With r²SCAN, we obtain for nitrogen substituting for oxygen together with added fluorine near the amorphous Al₂O₃/amorphous InGaZnO₄ interface (z = 6.5 Å into amorphous InGaZnO₄, with z = 0 at interface 1) (remark: one site in one model; includes a wider rearrangement of the stack; not checked against measurements) an energy released on binding a free F atom, with the defect in charge state +2 both before and after of 2.77 eV and an energy released on binding a free F atom, with the defect in charge state 0 both before and after of 3.95 eV. Calculations on O vacancy with added F near the amorphous SiO₂/amorphous InGaZnO₄ interface (z = 2.2 Å into amorphous InGaZnO₄, with z = 0 at interface 2) with HISS (remark: one site in one model; the defect moves or rebonds away from this site; an unsure charge correction; a lower structure may be missing; not checked against measurements) yield a dissociation energy for release of a free F atom, E_F = E_VBM of a-InGaZnO₄ of 1.67 eV and a fluorine binding energy (positive when bound, relative to the free atom) for a midgap Fermi level in amorphous InGaZnO₄ of 3.45 eV.